Q: What does r2SCAN give for the Cl-N pair (Cl off-centre on a vacant Ru site and interstitial N) in Ru (space group P63/mmc) (96-site supercell, 4.41 Å apart, sharing 1 host neighbour, Cl beside 4 Ru, N beside 5 Ru)?
A: The excess relaxation volume of the pair over the two separated defects combined is -1.2 Å³, the maximum host-atom displacement is 0.53 Å, the Bader charge on Cl is -0.50 e, the shortest chlorine-ruthenium distance is 2.30 Å, the off-centre shift of chlorine relative to its lattice site is 0.53 Å and the Bader charge on N is -1.01 e.